bare Mo(110), ordered monolayer of the thiol C11H24S (R-SH → RS* + ½ H2, R = undecyl), 3.58 molecules per nm², 1 per cell by r2SCAN+rVV10 on rev-vdW-DF2 geometries (remark: not checked against measurements) → reaction energy per molecule (from the uncoated surface and the gas, negative if favourable) -3.53 eV, work function of the uncoated surface 4.76 eV
pristine m-WO3(001), ordered monolayer of the sulfonic acid C4H10O3S (R-SO3H → RSO3* + H*, R = butyl, H* on a surface anion), molecules packed at 3.69 per nm², 2 to a cell by rev-vdW-DF2 (remark: not checked against measurements; protons moved, so the layer isn't quite the equation's product) → reaction energy per molecule (from the uncoated surface and the gas, negative if favourable) -1.57 eV, reaction energy per area (from the uncoated surface and the gas, negative if favourable) -5.8 eV/nm²
bare Cu(111) substrate, ordered monolayer of the phosphonic acid C8H19O3P (R-PO(OH)2 → RPO3H* + ½ H2, R = octyl), molecules packed at 4.55 per nm², 1 to a cell by BEEF-vdW on rev-vdW-DF2 geometries (remark: not checked against measurements) → reaction energy per molecule (from the uncoated surface and the gas, negative if favourable) -1.47 eV, work function of the uncoated surface 4.98 eV
clean anatase TiO2(101) surface, ordered monolayer of the alcohol C18H38O (R-OH → RO* + H*, R = octadecyl, H* on a surface anion), molecules packed at 5.17 per nm², 2 to a cell by BEEF-vdW on rev-vdW-DF2 geometries (remark: not checked against measurements; protons moved, so the layer isn't quite the equation's product) → reaction energy per molecule (from the uncoated surface and the gas, negative if favourable) -1.74 eV
bare Co(0001) substrate, ordered monolayer of the sulfonic acid C18H38O3S (R-SO3H → RSO3* + ½ H2, R = octadecyl), molecules packed at 3.17 per nm², 1 to a cell by optB88-vdW on rev-vdW-DF2 geometries (remark: not checked against measurements) → reaction energy per molecule (from the uncoated surface and the gas, negative if favourable) -3.42 eV
bare TiN(100), ordered monolayer of the phosphonic acid C18H39O3P (R-PO(OH)2 → RPO3* + H2, R = octadecyl), 4.48 molecules per nm², 2 per cell by optB88-vdW on rev-vdW-DF2 geometries (remark: not checked against measurements; includes a rearrangement of the surface) → reaction energy per molecule (from the uncoated surface and the gas, negative if favourable) -4.89 eV
bare Ag(111) substrate, ordered monolayer of the thiol C6H5F9S (R-SH → RS* + ½ H2, R = 1H,1H,2H,2H-perfluorohexyl), molecules packed at 3.47 per nm², 1 to a cell by rev-vdW-DF2 (remark: not checked against measurements; without the metal adatoms that real thiolates bind) → reaction energy per molecule (from the uncoated surface and the gas, negative if favourable) -1.12 eV, reaction energy per area (from the uncoated surface and the gas, negative if favourable) -3.9 eV/nm²
bare α-Al2O3(0001), ordered monolayer of the thiol C12H10S (R-SH → RS* + H*, R = biphenyl-4-yl, H* on a surface anion), 5.11 molecules per nm², 2 per cell by optB88-vdW on rev-vdW-DF2 geometries (remark: not checked against measurements) → reaction energy per molecule (from the uncoated surface and the gas, negative if favourable) -2.21 eV
bare W(110) substrate, ordered monolayer of the sulfonic acid C12H26O3S (R-SO3H → RSO3* + ½ H2, R = dodecyl), molecules packed at 4.72 per nm², 1 to a cell by rev-vdW-DF2 (remark: not checked against measurements) → reaction energy per molecule (from the uncoated surface and the gas, negative if favourable) -3.43 eV, reaction energy per area (from the uncoated surface and the gas, negative if favourable) -16.2 eV/nm², work function of the uncoated surface 5.07 eV
(0001) face of beta-Si3N4 covered with 6.0 OH and 6.0 NH per nm², ordered monolayer of the silanetriol C2H8O3Si (O-H* + R-Si(OH)3 → O-Si(OH)2R* + H2O, R = ethyl), molecules packed at 4 per nm², 2 to a cell by BEEF-vdW on rev-vdW-DF2 geometries (remark: not checked against measurements; the silanes aren't cross-linked) → reaction energy per molecule (from the uncoated surface and the gas, negative if favourable) -0.39 eV
pristine m-ZrO2(-111), ordered monolayer of the alcohol C12H26O (R-OH → RO* + H*, R = dodecyl, H* on a surface anion), molecules packed at 4.51 per nm², 2 to a cell by rev-vdW-DF2 (remark: not checked against measurements; protons moved, so the layer isn't quite the equation's product) → reaction energy per molecule (from the uncoated surface and the gas, negative if favourable) -2.19 eV, reaction energy per area (from the uncoated surface and the gas, negative if favourable) -9.9 eV/nm²
bare Cu2O(111), ordered monolayer of the thiol C12H26S (R-SH → RS* + H*, R = dodecyl, H* on a surface anion), 4.84 molecules per nm², 3 per cell by rev-vdW-DF2 (remark: not checked against measurements; a non-stoichiometric surface may be more stable; the molecules pull a cation off the surface, and may etch it) → reaction energy per molecule (from the uncoated surface and the gas, negative if favourable) -2.55 eV, reaction energy per area (from the uncoated surface and the gas, negative if favourable) -12.4 eV/nm²
bare Ru(0001) substrate, ordered monolayer of the carboxylic acid C5H10O2 (R-COOH → RCOO* + ½ H2, R = butyl), molecules packed at 4.54 per nm², 2 to a cell by optB88-vdW on rev-vdW-DF2 geometries (remark: not checked against measurements) → reaction energy per molecule (from the uncoated surface and the gas, negative if favourable) -1.92 eV
pristine m-HfO2(-111), ordered monolayer of the thiol C2H6S (R-SH → RS* + H*, R = ethyl, H* on a surface anion), molecules packed at 4.58 per nm², 2 to a cell by rev-vdW-DF2 (remark: not checked against measurements; protons moved, so the layer isn't quite the equation's product) → reaction energy per molecule (from the uncoated surface and the gas, negative if favourable) -1.29 eV, reaction energy per area (from the uncoated surface and the gas, negative if favourable) -5.9 eV/nm²
Si(100)-(2×1), with one H on each dimer atom, ordered monolayer of the alkyne C8H6 (Si-H* + R-C≡CH → Si-CH=CHR*, R = phenyl), 3.38 molecules per nm², 2 per cell by optB88-vdW on rev-vdW-DF2 geometries (remark: not checked against measurements) → reaction energy per molecule (from the uncoated surface and the gas, negative if favourable) -2.54 eV
(0001) plane of low quartz (α-SiO2) with a silanol number of 9.7 OH/nm² (all geminal), ordered monolayer of the aminosilane C16H37NSi (O-H* + R-SiMe2(NMe2) → O-SiMe2R* + HNMe2, R = dodecyl), molecules packed at 3.25 per nm², 2 to a cell by rev-vdW-DF2 (remark: not checked against measurements) → reaction energy per molecule (from the uncoated surface and the gas, negative if favourable) -0.98 eV, reaction energy per area (from the uncoated surface and the gas, negative if favourable) -3.2 eV/nm²